LAK on r2SCAN geometries run on amorphous oxide of In and Ga in the atomic ratio 1:1, In atom (bonded to 5 O; to 6 O without the defect; 3.99 Å from the defect) at interstitial H (charge -1; as a hydroxyl; nearest metals Ga at 2.6 Å, In at 2.6 Å, In at 2.6 Å, Ga at 3.1 Å and In at 3.2 Å) (remark: such values missed their lab check, which had only other elements; a learned potential made the glass; it may ionize in a larger cell; metals trap two of the electrons, and in HSE06 such forms are almost never as stable as charge +1; includes a lasting rearrangement of the glass) finished: nuclear quadrupole interaction constant C_Q(¹¹⁵In) = 288 MHz
HSE06 on r2SCAN geometries run on amorphous mixed oxide of indium, gallium and zinc in the atomic proportions 10:1:1, In atom (bonded to 5 O; 3.25 Å from the defect) at interstitial H (charge +1; as a hydroxyl; nearest metals In at 2.5 Å, In at 2.6 Å, In at 2.6 Å, In at 2.7 Å and In at 3.2 Å) (remark: such values missed their lab check, which had only other elements; a learned potential made the glass) finished: nuclear quadrupole interaction constant C_Q(¹¹⁵In) = 266 MHz
LAK on r2SCAN geometries run on amorphous oxide of In and Zn in the atomic ratio 2:1, In atom (bonded to 6 O; to 5 O without the defect; 3.70 Å from the defect) at an O vacancy holding one H (charge +1; as H on metal; the missing O was bonded to 4 In and 1 Zn; nearest metals Zn at 2.1 Å, In at 2.3 Å, In at 2.3 Å, In at 2.5 Å and In at 2.7 Å) (remark: such values missed their lab check, which had only other elements; a learned potential made the glass) finished: nuclear quadrupole interaction constant C_Q(¹¹⁵In) = 123 MHz
LAK on r2SCAN geometries run on amorphous oxide of In and Zn in the atomic ratio 1:3, In atom (bonded to 5 O; 3.14 Å from the defect) at an O vacancy (charge +2; the missing O was bonded to 1 In and 3 Zn; nearest metals Zn at 2.3 Å, Zn at 2.3 Å, Zn at 2.5 Å, In at 2.5 Å and Zn at 3.1 Å) (remark: such values missed their lab check, which had only other elements; a learned potential made the glass; includes a lasting rearrangement of the glass) finished: nuclear quadrupole interaction constant C_Q(¹¹⁵In) = 207 MHz
HSE06 on r2SCAN geometries run on amorphous oxide of In and Ga in the atomic ratio 2:1, In atom (bonded to 6 O; to 5 O without the defect; 2.82 Å from the defect) at an O vacancy (charge 0; the missing O was bonded to 2 In and 2 Ga; nearest metals Ga at 1.6 Å, Ga at 1.7 Å, In at 2.6 Å, In at 2.8 Å and Ga at 3.4 Å) (remark: such values missed their lab check, which had only other elements; a learned potential made the glass; includes a lasting rearrangement of the glass) finished: nuclear quadrupole interaction constant C_Q(¹¹⁵In) = -228 MHz
LAK on r2SCAN geometries run on amorphous mixed oxide of indium, gallium and zinc in the atomic proportions 5:1:6, In atom (with a share of the trapped electrons; neighbours O at 2.07, 2.17 and 2.18 Å; nearest metal In at 2.89 Å; 1.57 Å from the defect) at an O vacancy with one H 2.6 Å away (charge -1; as H on metal; the missing O was bonded to 2 In and 2 Zn; the metals nearest to the vacant site are In at 1.6 Å, In at 1.9 Å, Zn at 2.6 Å, Zn at 2.7 Å and Zn at 2.9 Å) (remark: such values missed their lab check, which had only other elements; a learned potential made the glass; it may ionize in a larger cell; metals trap two of the electrons, and in HSE06 such forms are almost never as stable as charge +1) finished: nuclear quadrupole interaction constant C_Q(¹¹⁵In) = -390 MHz, asymmetry η_Q of the quadrupole coupling tensor = 0.68
LAK on r2SCAN geometries run on amorphous oxide of In and Ga in the atomic ratio 1:2, In atom (bonded to 5 O; to 6 O without the defect; 2.20 Å from the defect) at an O vacancy (charge 0; the missing O was bonded to 2 In and 2 Ga; nearest metals Ga at 1.5 Å, In at 1.8 Å, In at 2.2 Å, Ga at 2.5 Å and Ga at 3.7 Å) (remark: such values missed their lab check, which had only other elements; a learned potential made the glass) finished: nuclear quadrupole interaction constant C_Q(¹¹⁵In) = -179 MHz
r²SCAN run on amorphous mixed oxide of indium, gallium and zinc in the atomic proportions 2:1:2, In atom (bonded to 5 O; 3.13 Å from the defect) at interstitial H (charge -1; as H on metal; nearest metals Ga at 1.6 Å, Ga at 1.9 Å, Zn at 3.1 Å, In at 3.1 Å and Ga at 3.4 Å) (remark: such values missed their lab check, which had only other elements; a learned potential made the glass; usually not the lowest form at this charge; includes a lasting rearrangement of the glass) finished: nuclear quadrupole interaction constant C_Q(¹¹⁵In) = 168 MHz, asymmetry η_Q of the quadrupole coupling tensor = 0.19
LAK on r2SCAN geometries run on amorphous mixed oxide of indium, gallium and zinc in the atomic proportions 3:1:2, In atom (bonded to 6 O; 3.92 Å from the defect) (the higher in coupling of 2 such) at interstitial H (charge -1; as H on metal; nearest metals Zn at 1.7 Å, In at 1.9 Å, In at 2.2 Å, In at 2.8 Å and In at 3.2 Å) (remark: such values missed their lab check, which had only other elements; a learned potential made the glass; usually not the lowest form at this charge) finished: nuclear quadrupole interaction constant C_Q(¹¹⁵In) = 157 MHz
HSE06 on r2SCAN geometries run on amorphous oxide of In and Zn in the atomic ratio 1:1, In atom (bonded to 4 O; 3.60 Å from the defect) at interstitial H (charge -1; as a hydroxyl; nearest metals Zn at 2.6 Å, Zn at 2.6 Å, In at 2.7 Å, In at 2.7 Å and Zn at 3.0 Å) (remark: such values missed their lab check, which had only other elements; a learned potential made the glass; it may ionize in a larger cell; metals trap two of the electrons, and in HSE06 such forms are almost never as stable as charge +1; includes a lasting rearrangement of the glass) finished: nuclear quadrupole interaction constant C_Q(¹¹⁵In) = 344 MHz
r²SCAN run on amorphous In2O3, In atom (bonded to 5 O; 2.74 Å from the defect) at interstitial H (charge -1; as a hydroxyl; nearest metals In at 2.3 Å, In at 2.7 Å, In at 2.7 Å, In at 2.8 Å and In at 3.1 Å) (remark: such values missed their lab check, which had only other elements; a learned potential made the glass; it may ionize in a larger cell; metals trap two of the electrons, and in HSE06 such forms are almost never as stable as charge +1; includes a lasting rearrangement of the glass) finished: nuclear quadrupole interaction constant C_Q(¹¹⁵In) = 172 MHz, asymmetry η_Q of the quadrupole coupling tensor = 0.88
r²SCAN run on amorphous mixed oxide of indium, gallium and zinc in the atomic proportions 3:2:1, In atom (bonded to 5 O at 2.08 to 2.43 Å), undefected host, quenched structure no. 4 (remark: such values missed their lab check, which had only other elements; a learned potential made the glass) finished: nuclear quadrupole interaction constant C_Q(¹¹⁵In) = -262 MHz, asymmetry η_Q of the quadrupole coupling tensor = 0.52
r²SCAN run on amorphous In-Ga oxide (In:Ga = 3:1), In atom (neighbours O at 2.08, 2.13, 2.17, 2.19, 2.42 and 2.44 Å; nearest metal In at 3.27 Å; 2.18 Å from the defect) at an O vacancy (charge +2; the missing O was bonded to 4 In; nearest metals In at 2.1 Å, In at 2.2 Å, In at 2.4 Å, In at 2.6 Å and In at 3.5 Å) (remark: such values missed their lab check, which had only other elements; a learned potential made the glass; the structure isn't a minimum in HSE06) finished: nuclear quadrupole interaction constant C_Q(¹¹⁵In) = 296 MHz, asymmetry η_Q of the quadrupole coupling tensor = 0.44
HSE06 on r2SCAN geometries run on amorphous oxide of In and Zn in the atomic ratio 1:2, In atom (bonded to 5 O and 1 H; to 5 O without the defect; 2.00 Å from the defect) at an O vacancy holding two H (charge +2; as one H on metal and a hydroxyl; the missing O was bonded to 2 In and 1 Zn; nearest metals Zn at 1.9 Å, In at 2.0 Å, In at 2.0 Å, In at 3.2 Å and Zn at 3.9 Å) (remark: such values missed their lab check, which had only other elements; a learned potential made the glass) finished: nuclear quadrupole interaction constant C_Q(¹¹⁵In) = 165 MHz
r²SCAN run on amorphous mixed oxide of indium, gallium and zinc in the atomic proportions 3:1:1, In atom (bonded to 5 O; 3.54 Å from the defect) at an O vacancy (charge +2; the missing O was bonded to 3 In; nearest metals In at 2.2 Å, In at 2.5 Å, In at 3.1 Å, Ga at 3.5 Å and In at 3.5 Å) (remark: such values missed their lab check, which had only other elements; a learned potential made the glass) finished: nuclear quadrupole interaction constant C_Q(¹¹⁵In) = -184 MHz, asymmetry η_Q of the quadrupole coupling tensor = 0.31
HSE06 on r2SCAN geometries run on amorphous In-Ga-Zn oxide (In:Ga:Zn = 2:1:3), In atom (bonded to 5 O; 3.08 Å from the defect) (the lower in coupling of 2 such) at an O vacancy with one H 3.6 Å away (charge -1; as H on metal; the missing O was bonded to 1 In, 2 Ga and 1 Zn; the metals nearest to the vacant site are Ga at 1.3 Å, In at 1.7 Å, Zn at 2.7 Å, Ga at 3.1 Å and Zn at 3.3 Å) (remark: such values missed their lab check, which had only other elements; a learned potential made the glass; metals trap two of the electrons, and in HSE06 such forms are almost never as stable as charge +1) finished: nuclear quadrupole interaction constant C_Q(¹¹⁵In) = -276 MHz
r²SCAN run on amorphous oxide of In and Zn in the atomic ratio 5:1, In atom (bonded to 6 O at 2.14 to 2.28 Å), undefected host, quenched structure no. 5 (remark: such values missed their lab check, which had only other elements; a learned potential made the glass) finished: nuclear quadrupole interaction constant C_Q(¹¹⁵In) = 128 MHz, asymmetry η_Q of the quadrupole coupling tensor = 0.51
HSE06 on r2SCAN geometries run on amorphous mixed oxide of indium, gallium and zinc in the atomic proportions 1:3:2, In atom (bonded to 5 O and 1 H; to 5 O without the defect; 1.97 Å from the defect) at interstitial H (charge -1; as H on metal; nearest metals Zn at 1.8 Å, In at 2.0 Å, Zn at 2.6 Å, Ga at 2.8 Å and Ga at 2.9 Å) (remark: such values missed their lab check, which had only other elements; a learned potential made the glass; usually not the lowest form at this charge) finished: nuclear quadrupole interaction constant C_Q(¹¹⁵In) = 183 MHz
r²SCAN run on amorphous mixed oxide of indium, gallium and zinc in the atomic proportions 4:1:1, In atom (bonded to 5 O; 3.99 Å from the defect) at two interstitial H from a split H2 (charge 0; as one H on metal and a hydroxyl; the metals nearest to either H are In at 1.8 Å, In at 2.6 Å, In at 2.6 Å, In at 2.6 Å and In at 2.7 Å) (remark: such values missed their lab check, which had only other elements; a learned potential made the glass; the sign means little, as η is near 1) finished: nuclear quadrupole interaction constant C_Q(¹¹⁵In) = -195 MHz, asymmetry η_Q of the quadrupole coupling tensor = 0.91
r²SCAN run on amorphous mixed oxide of indium, gallium and zinc in the atomic proportions 2:1:1, In atom (bonded to 5 O and 1 H; to 6 O without the defect; 2.14 Å from the defect) at an O vacancy holding one H (charge +1; as H on metal; the missing O was bonded to 1 In and 2 Ga; nearest metals Ga at 1.7 Å, Ga at 2.2 Å, In at 2.3 Å, In at 3.0 Å and Zn at 3.4 Å) (remark: such values missed their lab check, which had only other elements; a learned potential made the glass) finished: nuclear quadrupole interaction constant C_Q(¹¹⁵In) = -212 MHz, asymmetry η_Q of the quadrupole coupling tensor = 0.68
r²SCAN run on amorphous mixed oxide of indium, gallium and zinc in the atomic proportions 1:4:1, In atom (bonded to 6 O at 2.05 to 2.40 Å), undefected host, quenched structure no. 5 (remark: such values missed their lab check, which had only other elements; a learned potential made the glass) finished: nuclear quadrupole interaction constant C_Q(¹¹⁵In) = -285 MHz, asymmetry η_Q of the quadrupole coupling tensor = 0.35
LAK on r2SCAN geometries run on amorphous mixed oxide of indium, gallium and zinc in the atomic proportions 5:1:3, In atom (bonded to 5 O; to 6 O without the defect; 2.93 Å from the defect) at interstitial H (charge -1; as H on metal; nearest metals In at 1.8 Å, In at 2.0 Å, Zn at 2.5 Å, Zn at 2.7 Å and In at 2.9 Å) (remark: such values missed their lab check, which had only other elements; a learned potential made the glass; usually not the lowest form at this charge) finished: nuclear quadrupole interaction constant C_Q(¹¹⁵In) = -263 MHz
HSE06 on r2SCAN geometries run on amorphous mixed oxide of indium, gallium and zinc in the atomic proportions 2:3:1, In atom (bonded to 5 O; to 4 O without the defect; 3.87 Å from the defect) at an O vacancy (charge +2; the missing O was bonded to 1 In and 2 Ga; nearest metals Ga at 1.9 Å, Ga at 2.3 Å, In at 2.5 Å, In at 3.0 Å and Ga at 3.2 Å) (remark: such values missed their lab check, which had only other elements; a learned potential made the glass) finished: nuclear quadrupole interaction constant C_Q(¹¹⁵In) = -196 MHz